Simulation summary

formula & case & method & remark & result \\
\hline
GB diffusion of Ni in the Σ5 (210)[001] symmetric tilt GB of fcc Rh & - & r²SCAN & this method missed its lab check & activation enthalpy of diffusion in the [001] direction, including any defect formation enthalpy 1.51 eV; activation enthalpy of diffusion in the [1-20] direction, including any defect formation enthalpy 2.15 eV; minimum activation energy over directions, referenced to bulk diffusion -1.92 eV; lowest grain-boundary diffusion activation energy relative to bulk, including the segregation energy -2.11 eV \\
Si diffusion along the Σ11 (332)[1-10] symmetric tilt grain boundary in bcc Mo & - & GGA-PBEsol & the same calculation in r2SCAN missed its lab check & activation enthalpy of diffusion in the [1-10] direction, including any defect formation enthalpy 3.04 eV; activation enthalpy of diffusion in the [11-3] direction, including any defect formation enthalpy 2.55 eV; minimum activation energy over directions, referenced to bulk diffusion -1.52 eV; lowest grain-boundary diffusion activation energy relative to bulk, including the segregation energy -2.03 eV \\
Ru diffusion in fcc Cu along the Σ3 (112) symmetric tilt grain boundary with tilt axis [1-10] & - & RPBE & the same calculation in r2SCAN missed its lab check & activation enthalpy of diffusion in the [1-10] direction, including any defect formation enthalpy 1.27 eV; activation enthalpy of diffusion in the [11-1] direction, including any defect formation enthalpy 1.62 eV \\
As diffusion along the coincidence interface of Rh(111) with Al-terminated α-Al2O3(0001) & matched at 3:1 surface cells, rotated by 30°, Al2O3 strained by -2.2% and -2.2% & GGA-PBEsol & the same calculation in r2SCAN missed its lab check; an idealized interface; the cell's two interfaces act on each other across the thin layer & activation enthalpy of diffusion in the [-101] direction, including any defect formation enthalpy 1.74 eV; activation enthalpy of diffusion in the [1-21] direction, including any defect formation enthalpy 1.74 eV; minimum activation energy over directions, referenced to bulk diffusion -1.39 eV; lowest grain-boundary diffusion activation energy relative to bulk, including the segregation energy -1.97 eV \\